Calculations on the neutral Zr vacancy (V$_{Zr}$) in L21 Co$_{2}$ZrAl (at the Zr-rich extreme) with r2SCAN meta-GGA yield a formation energy of 4.37 eV.
Calculations on a defect pair of the P vacancy and an interstitial H atom (V$_{P}$–H$_{i}$) in GaP with HSE06 hybrid DFT (remark: v_P–H_i(-2) can rearrange into a lower defect; v_P–H_i can rearrange into a lower defect; v_P(-3) can rearrange into a lower defect; v_P can rearrange into a lower defect; a lower state of v_P(-3) may be missing) yield a binding energy (positive if they attract) (Fermi level at the conduction band's bottom) of 0.97 eV.
With HSE06 hybrid DFT, we obtain for Sb at the Ge position (Sb$_{Ge}$) in ordered Sn$_{0.5}$Ge$_{0.5}$O$_{2}$ in Cmmm a transition level above valence band (+1/0) of 2.95 eV and a transition level below conduction band (+1/0) of 0.02 eV.
With r²SCAN+rVV10 with HSE06 band edges, we obtain for interstitial H in Ga2TeSe4 in I4/m (in the growth that favours it most) a formation energy with Fermi level in mid gap of 1.46 eV.
With r2SCAN meta-GGA, we obtain for the (110) face of cubic Laves phase LaIr$_{2}$ (outermost layer Ir, subsurface LaIr) a work function of 4.13 eV.
Calculations on O at the Sb position (O$_{Sb}$) in Sr$_{3}$AlSb$_{3}$ in Cmce (8f site at (0, 0.21, 0.39), most favorable growth conditions for the defect) with r²SCAN+rVV10 with HSE06 band edges yield a formation energy with Fermi level in mid gap of 1.91 eV.
Calculations on the (10$\bar{1}$4) face of ordered Mg$_{0.5}$Cd$_{0.5}$O in R$\bar{3}$m (outermost layer O, subsurface MgCd) with r2SCAN meta-GGA yield a tensile surface stress averaged over directions of 3.5 N/m.
With r2SCAN meta-GGA, we obtain for the (100) face of YRhGa in Pnma (outermost layer Y, subsurface Ga) an outer atoms move out from slab middle (Y) of -0.17 Å.
Calculations on the (010) face of Sr$_{2}$Nb$_{2}$O$_{7}$ in Cmc2$_{1}$ (outermost layer O, subsurface Sr, O and Nb, from the bulk band edges) with r2SCAN meta-GGA yield an electron affinity of 3.64 eV.
With r2SCAN meta-GGA, we obtain for the (100) surface of Ge3Sb4O12 in I-43d (ending in half a plane of Ge over 2 O, from the bulk band edges) an electron affinity of 2.65 eV.
Calculations on the (001) face of Eu$_{3}$Al$_{2}$As$_{4}$ in C2/c (outermost layer a half-occupied layer of Eu, subsurface Al) with r²SCAN+rVV10 yield a mean surface energy of 0.81 J/m² and a mean tensile surface stress averaged over directions of 0.4 N/m.
Calculations on the (101) face of Ta$_{5}$B$_{2}$P in I4/mcm (outermost layer a half-occupied layer of P, subsurface Ta) with r2SCAN meta-GGA yield an outer atoms move out from slab middle (P) of -0.10 Å.
With r²SCAN with HSE06 band edges, we obtain for Pm on Ga's site in Ga2SiSe in I-42d (remark: 4f levels left out) a transition level above valence band (+2/0) of 0.35 eV and a transition level below conduction band (+2/0) of 1.40 eV.
With HSE06 hybrid DFT, we obtain for the P vacancy (V$_{P}$) in Mg$_{2}$Si$_{2}$AsP$_{3}$ in C2 (Wyckoff position 4c at (0.25, 0.26, 0.71)) (remark: further charges may be stable) a transition level above valence band (+3/+1) of 0.30 eV, a transition level below conduction band (+3/+1) of 1.63 eV, a transition level above valence band (+1/0) of 1.04 eV, a transition level below conduction band (+1/0) of 0.89 eV, a transition level above valence band (0/-1) of 1.33 eV and a transition level below conduction band (0/-1) of 0.60 eV.
With HSE06 hybrid DFT, we obtain for a defect pair of Ca at the Al position and Zn at the Al position (Ca$_{Al}$–Zn$_{Al}$) in AlN a binding energy (positive if they attract) (Ca_Al(+1) + Zn_Al(0) → Ca_Al–Zn_Al(+1)) of 0.36 eV, a binding energy (positive if they attract) (Ca_Al(0) + Zn_Al(0) → Ca_Al–Zn_Al(0)) of 0.41 eV, a binding energy (positive if they attract) (Ca_Al(0) + Zn_Al(-1) → Ca_Al–Zn_Al(-1)) of 0.41 eV and a binding energy (positive if they attract) (Ca_Al(-1) + Zn_Al(-1) → Ca_Al–Zn_Al(-2)) of -0.54 eV.
Calculations on the S vacancy (V$_{S}$) in Bi$_{2}$O$_{2}$S in Pnnm with r²SCAN with HSE06 band edges (remark: further charges may be stable) yield a transition level above valence band (+2/+1) of 1.57 eV, a transition level below conduction band (+2/+1) of 0.00 eV, a transition level above valence band (+1/0) of 1.58 eV and a transition level below conduction band (+1/0) of 0.00 eV.